{"formula": "[MoO2F(OH)(H2O)2] = [MoO3F(H2O)2]⁻ + H⁺ in aqueous solution", "xc": "r²SCAN-D4/SMD//B3LYP-D4 with 12 explicit outer waters", "remark": "the same calculation in ωB97M-V/SMD missed its lab check; the method's mean absolute error on like measurements is 2.6 log units", "acidity constant pK_a at 25 °C": 2.0}
{"formula": "dissociation of [Fe(C3H2O4)(H2O)4]⁺ into [Fe(C3H2O4)(OH)(H2O)3] and H⁺ in aqueous solution", "case": "ligand, in any protonation state: malonate", "xc": "ωB97M-V/SMD//B3LYP-D4 with 12 explicit outer waters", "remark": "this method missed its lab check; the method's mean absolute error on like measurements is 1.6 log units", "acidity constant pK_a at 25 °C": 4.6, "Δ_rG° at 25 °C [kJ mol⁻¹]": 26.3}
{"formula": "the aqueous equilibrium [NbOCl2(OH)2(H2O)]⁻ ⇌ [NbOCl2(OH)3]²⁻ + H⁺", "xc": "ωB97M-V/C-PCM//B3LYP-D4 with no outer waters and a literature proton hydration energy", "remark": "the same calculation in ωB97M-V/SMD missed its lab check", "acidity constant pK_a at 25 °C": 4.2}
{"formula": "the aqueous equilibrium HSO4⁻ ⇌ SO4²⁻ + H⁺", "case": "ligand, in any protonation state: sulfate", "xc": "ωB97M-V/C-PCM//B3LYP-D4 with no outer waters and a literature proton hydration energy", "remark": "the same calculation in ωB97M-V/SMD missed its lab check", "acidity constant pK_a at 25 °C": 9.4}
{"formula": "aqueous-phase reaction VOCl2(OH)(H2O)2 → VO2Cl2⁻ + 2 H2O + H⁺", "xc": "ωB97M-V/SMD//B3LYP-D4 with no outer waters and a literature proton hydration energy", "remark": "this method missed its lab check; the method's mean absolute error on like measurements is 4.1 log units", "acidity constant pK_a at 25 °C": -9.6, "Δ_rG° at 25 °C [kJ mol⁻¹]": -54.6}
{"formula": "the aqueous equilibrium [In(NH3)(H2O)5]³⁺ ⇌ [In(NH3)(OH)(H2O)4]²⁺ + H⁺", "xc": "DLPNO-CCSD(T)/CBS//B3LYP-D4 plus ωB97M-V/SMD solvation with no outer waters and a literature proton hydration energy", "remark": "the same calculation in ωB97M-V/SMD missed its lab check; the method's mean absolute error on like measurements is 4.4 log units", "acidity constant pK_a at 25 °C": 0.3}
{"formula": "[HfF3(OH)(H2O)2] = [HfF3(OH)2(H2O)]⁻ + H⁺ in aqueous solution", "xc": "ωB97M-V/SMD//B3LYP-D4 with 12 explicit outer waters plus a DLPNO-CCSD(T) correction found without them", "remark": "the same calculation in ωB97M-V/SMD missed its lab check; the method's mean absolute error on like measurements is 1.9 log units", "acidity constant pK_a at 25 °C": 7.6}
{"formula": "dissociation of aqueous [WO(C4H4O6)(OH)2(H2O)] into [WO2(C4H4O6)(OH)]⁻, H⁺ and H2O", "case": "ligand, in any protonation state: L-tartrate", "xc": "ωB97M-V/C-PCM//B3LYP-D4 with no outer waters and a literature proton hydration energy", "remark": "the same calculation in ωB97M-V/SMD missed its lab check", "acidity constant pK_a at 25 °C": -3.7}
{"formula": "dissociation of [PbF(H2O)3]⁺ into [PbF(OH)(H2O)2] and H⁺ in aqueous solution", "xc": "r²SCAN-D4/SMD//B3LYP-D4 with no outer waters and a literature proton hydration energy", "remark": "the same calculation in ωB97M-V/SMD missed its lab check; the method's mean absolute error on like measurements is 4.0 log units", "acidity constant pK_a at 25 °C": 8.5}
{"formula": "the aqueous equilibrium [PtCl2(OH)2(H2O)2] ⇌ [PtCl2(OH)3(H2O)]⁻ + H⁺", "xc": "PBE0-D3(BJ)/SMD//B3LYP-D4 with 12 explicit outer waters", "remark": "the same calculation in ωB97M-V/SMD missed its lab check; the method's mean absolute error on like measurements is 2.2 log units", "acidity constant pK_a at 25 °C": 2.0}
{"formula": "[Zr(C2H4NO2)(OH)3(H2O)] = [Zr(C2H4NO2)(OH)4]⁻ + H⁺ in aqueous solution", "case": "ligand, in any protonation state: glycinate", "xc": "ωB97M-V/SMD//B3LYP-D4 with no outer waters and a literature proton hydration energy", "remark": "this method missed its lab check; the method's mean absolute error on like measurements is 4.1 log units", "acidity constant pK_a at 25 °C": 6.9, "Δ_rG° at 25 °C [kJ mol⁻¹]": 39.1}
{"formula": "Ag(H2O)5+ = Ag(OH)(H2O) + 3 H2O + H+ (aqueous)", "xc": "ωB97M-V/SMD//B3LYP-D4 with no outer waters and a literature proton hydration energy", "remark": "this method missed its lab check; the method's mean absolute error on like measurements is 4.1 log units; a structure keeps a stray imaginary mode", "acidity constant pK_a at 25 °C": 8.7, "Δ_rG° at 25 °C [kJ mol⁻¹]": 49.6}
{"formula": "the aqueous equilibrium [Si(C2O4)(OH)3]⁻ + H2O ⇌ [Si(C2O4)(OH)4]²⁻ + H⁺", "case": "ligand, in any protonation state: oxalate", "xc": "ωB97M-V/C-PCM//B3LYP-D4 with no outer waters and a literature proton hydration energy", "remark": "the same calculation in ωB97M-V/SMD missed its lab check", "acidity constant pK_a at 25 °C": 15.9}
{"formula": "[Ga(C6H5O7)(H2O)3] = [Ga(C6H5O7)(OH)(H2O)2]⁻ + H⁺ in aqueous solution", "case": "ligand, in any protonation state: citrate", "xc": "PBE0-D3(BJ)/SMD//B3LYP-D4 with 12 explicit outer waters", "remark": "the same calculation in ωB97M-V/SMD missed its lab check; the method's mean absolute error on like measurements is 2.2 log units", "acidity constant pK_a at 25 °C": 2.4}
{"formula": "reaction [Co(NH3)3(H2O)3]²⁺ ⇌ [Co(NH3)3(OH)]⁺ + 2 H2O + H⁺ in aqueous solution", "xc": "PBE0-D3(BJ)/SMD//B3LYP-D4 with 12 explicit outer waters", "remark": "the same calculation in ωB97M-V/SMD missed its lab check; the method's mean absolute error on like measurements is 2.2 log units", "acidity constant pK_a at 25 °C": 7.9}
{"formula": "ionization of [AuCl(H2O)3]²⁺ in water to H⁺ and the conjugate base [AuCl(OH)(H2O)2]⁺", "xc": "ωB97M-V/C-PCM//B3LYP-D4 with no outer waters and a literature proton hydration energy", "remark": "the same calculation in ωB97M-V/SMD missed its lab check", "acidity constant pK_a at 25 °C": -24.5}
{"formula": "the aqueous equilibrium N2H6²⁺ ⇌ N2H5⁺ + H⁺", "case": "ligand, in any protonation state: hydrazine", "xc": "PBE0-D3(BJ)/SMD//B3LYP-D4 with 12 explicit outer waters", "remark": "the method's mean absolute error on like measurements is 1.6 log units", "acidity constant pK_a at 25 °C": -1.3}
{"formula": "dissociation of HS2O3⁻ into H⁺ and S2O3²⁻ in water", "case": "ligand, in any protonation state: thiosulfate", "xc": "r²SCAN-D4/SMD//B3LYP-D4 with no outer waters and a literature proton hydration energy", "remark": "the same calculation in ωB97M-V/SMD missed its lab check; the method's mean absolute error on like measurements is 3.4 log units", "acidity constant pK_a at 25 °C": 10.7}
{"formula": "aqueous equilibrium [La(NH3)(H2O)7]³⁺ + H2O ⇌ [La(NH3)(OH)(H2O)7]²⁺ + H⁺", "xc": "PBE0-D3(BJ)/SMD//B3LYP-D4 with 12 explicit outer waters", "remark": "the same calculation in ωB97M-V/SMD missed its lab check; the method's mean absolute error on like measurements is 2.2 log units", "acidity constant pK_a at 25 °C": 7.8}
{"formula": "[Hf(HPO4)(OH)2(H2O)3] = [Hf(HPO4)(OH)3(H2O)2]⁻ + H⁺ in aqueous solution", "case": "ligand, in any protonation state: phosphate", "xc": "PBE0-D3(BJ)/SMD//B3LYP-D4 with no outer waters and a literature proton hydration energy", "remark": "the same calculation in ωB97M-V/SMD missed its lab check; the method's mean absolute error on like measurements is 4.1 log units", "acidity constant pK_a at 25 °C": 2.9}
{"formula": "H⁺ release from [Hf(OH)2(H2O)6]²⁺ yielding [Hf(OH)3(H2O)4]⁺ + H2O in water", "xc": "PBE0-D3(BJ)/SMD//B3LYP-D4 with no outer waters and a literature proton hydration energy", "remark": "the same calculation in ωB97M-V/SMD missed its lab check; the method's mean absolute error on like measurements is 4.1 log units", "acidity constant pK_a at 25 °C": -0.4}
{"formula": "ionization of aqueous C3H7NO3 to C3H6NO3⁻ and H⁺", "case": "ligand, in any protonation state: L-serinate", "xc": "ωB97M-V/C-PCM//B3LYP-D4 with no outer waters and a literature proton hydration energy", "remark": "the same calculation in ωB97M-V/SMD missed its lab check", "acidity constant pK_a at 25 °C": 8.9}
{"formula": "dissociation of aqueous [Ce(SO4)2(H2O)5] into [Ce(SO4)2(OH)(H2O)3]⁻, H⁺ and H2O", "case": "ligand, in any protonation state: sulfate", "xc": "LC-ωPBE-D3(BJ)/SMD//B3LYP-D4 with no outer waters and a literature proton hydration energy", "remark": "the same calculation in ωB97M-V/SMD missed its lab check; the method's mean absolute error on like measurements is 4.1 log units", "acidity constant pK_a at 25 °C": -2.1}
{"formula": "formation of [WO3(C6H4O2)(H2O)]²⁻(aq) and H⁺(aq) from [WO2(C6H4O2)(OH)(H2O)]⁻(aq)", "case": "ligand, in any protonation state: catecholate", "xc": "DLPNO-CCSD(T)/CBS//B3LYP-D4 plus ωB97M-V/SMD solvation with no outer waters and a literature proton hydration energy", "remark": "the same calculation in ωB97M-V/SMD missed its lab check; the method's mean absolute error on like measurements is 4.4 log units", "acidity constant pK_a at 25 °C": 11.5}